Computed values

FeAsF6 (R-3) by DFT (PBEsol) (remark: not the ground state) -> ΔEf -2.03 eV per atom